Computed values

When the (112) facet of MgFe2Ir4Al [P4/mmm] is calculated with DFT (r2SCAN), the workfunction is 4.81 eV.

We ran DFT (r2SCAN) on the (112) facet of Cu6GaGe [P4/mmm] and found that its workfunction is 4.83 eV.

We ran DFT (r2SCAN) on the (100) facet of HfZr2P [P42/n] and found that its workfunction is 3.39 eV.

We ran DFT (r2SCAN) on the (11-20) surface of TbY3Au2As4 [P63/mmc] and found that its workfunction is 3.87 eV.

We ran DFT (r2SCAN) on the (001) surface of CuSb [Pmma] and found that its workfunction is 4.39 eV.

When the (111) facet of MnFe2B [Pnma] is calculated with DFT (r2SCAN), the workfunction is 3.98 eV.

When the (001) facet of La2RuRhGe2 [P-4m2] is calculated with DFT (PBEsol), the workfunction is 2.20 eV.

When the (130) facet of Pd2CuB [Cmcm] is calculated with DFT (r2SCAN), the workfunction is 5.08 eV.

We ran DFT (r2SCAN) on the (111) facet of TiAl2Si [I4/mmm] and found that its workfunction is 4.20 eV.

We ran r2SCAN+rVV10 on the (11-20) surface of In2Bi [P63/mmc] and found that its workfunction is 4.00 eV.

When the (210) facet of LaCo2Al9 [I41/amd] (without spin polarization) is calculated with DFT (r2SCAN), the workfunction is 4.14 eV.

When the (10-11) surface of HoAl3 [P63/mmc] is calculated with DFT (r2SCAN), the workfunction is 4.05 eV.

When the (012) facet of NbCoSi [Pnma] (without spin polarization) is calculated with DFT (r2SCAN), the workfunction is 4.26 eV.

We ran DFT (r2SCAN) on the (0001) facet of CdTa3S6 [P6322] and found that its workfunction is 5.02 eV.

When the (10-10) facet of YZrRe3Ir [P63mc] is calculated with DFT (r2SCAN), the workfunction is 3.35 eV.

When the (110) surface of Ba3NTe [Cmcm] is calculated with DFT (PBEsol), the workfunction is 2.27 eV.